At the r²SCAN level, Pd13Tl3 (Amm2) shows a shear modulus of 37 GPa and a Young's modulus of 103 GPa. At the r²SCAN level, Ca3BN3 (P4/mmm) shows a shear modulus of 31 GPa and a Young's modulus of 82 GPa. According to r²SCAN, Na2SrAl2SiO4(PO4)2 (I41/acd) has a shear modulus of 87 GPa and a Young's modulus of 217 GPa. According to r²SCAN, PbPt2Sb (Pmmn) has a shear modulus of 34 GPa and a Young's modulus of 92 GPa. At the GGA-PBEsol level, Pd5Ra (P6/mmm) shows a shear modulus of 44 GPa and a Young's modulus of 117 GPa. At the r²SCAN level, Heusler TiMnCo2 (Fm-3m) shows a shear modulus of 97 GPa and a Young's modulus of 244 GPa. At the r2SCAN+rVV10 level, Nb2AgSe4 (R-3m) shows a shear modulus of 23 GPa and a Young's modulus of 61 GPa. According to r²SCAN, SrTl2Se2 (R-3m) has a shear modulus of 14 GPa and a Young's modulus of 35 GPa.